We ran r2SCAN+rVV10 on rescaled PBEsol geometries on a step kink (step edge ∥ [011]) on the (100) surface of silver (Ag) (Fm3̄m, cubic) (unreconstructed, from the vicinal (29 -5 3) surface with kinks 11.5 Å apart and terraces 10.4 Å wide) (remark: this method missed its lab check; not converged with the slab's thickness or the k-mesh) and found that its inverse linear density of thermal kinks estimated at 25 °C with no kink–kink interaction is 9.8 nm.